Simulation summary

Compound  Symmetry  Case  Theory  Isomer shift against Ru metal (Ru) [mm/s]  Quadrupole coupling (Ru) [mm/s]  Field gradient Vzz (Ru) [×10²¹ V/m²]  Field gradient's asymmetry (Ru)
YSc$_2$Ru  Cmcm, #63  99Ru Mössbauer spectroscopy  DFT (r2SCAN)  0.29  0.39  5.08  0.44